Computed values

PBE0-D3(BJ)//ωB97X-D3(BJ) predicts that the gas-phase dissociative ionization e⁻ + S(NMe2)2 → S(NMe2)⁺ + NMe2 + 2 e⁻ (remark: not checked against measurements) has a thermochemical threshold at 0 K of 9.80 eV.

ωB97M-V//ωB97X-D3(BJ) gives gas-phase DEA of SnH3(hmds) with loss of a neutral bis(trimethylsilyl)aminyl radical to give SnH3⁻ (hmds: bis(trimethylsilyl)amido) (remark: not checked against measurements) a thermochemical threshold at 0 K of 1.55 eV.